Simulation summary

Cu6TiNbS8 in P-4m2 / r2SCAN / calculated band gap: 0.00 eV
HoHSe in P-6m2 / HSE06 (remark: 4f levels left out) / calculated band gap: 2.24 eV
trigonal Cs$_{3}$PmV$_{2}$O$_{8}$ in P$\bar{3}$m1 / HSE06 (remark: 4f levels left out) / calculated band gap: 4.93 eV
AgRhSe4 in P2/m / HSE06 / calculated band gap: 0.00 eV
cubic MgAl$_{2}$ in Fd$\bar{3}$m / r2SCAN / calculated band gap: 0.00 eV
Tl3Bi3US8 in R-3m, rhombohedral / HSE06 / calculated band gap: 1.26 eV
orthorhombic MgHg$_{2}$S$_{3}$ in Imm2 / GW (G0W0 from r2SCAN) / calculated band gap: 1.73 eV
orthorhombic TlFeF$_{3}$ in Cmmm / r2SCAN+U / calculated band gap: 2.52 eV
monoclinic Cs$_{2}$Li$_{2}$PaTe$_{4}$ in C2/m / HSE06 / calculated band gap: 2.13 eV
tetragonal Hf$_{4}$AlGe in I422 / r2SCAN / calculated band gap: 0.00 eV
KCu(CO3)2 in R-3 / HSE06 / calculated band gap: 2.06 eV
Cs3Ba2NpSe6 in C2/m / r2SCAN+rVV10 / calculated band gap: 0.65 eV
Mn2O3 in P-1 / HSE06 / calculated band gap: 2.51 eV; vs measured: band gap = 0.45 eV (ζ, perovskite, direct)
orthorhombic RbNa$_{2}$B$_{6}$O$_{10}$Cl in P2$_{1}$2$_{1}$2$_{1}$ / HSE06 / calculated band gap: 6.82 eV
monoclinic C$_{10}$H$_{18}$N$_{2}$O$_{6}$Zn$_{2}$ in P2$_{1}$/c / HSE06 / calculated band gap: 6.40 eV
trigonal CdPdTeO$_{6}$ in P$\bar{3}$1c / r2SCAN / calculated band gap: 2.03 eV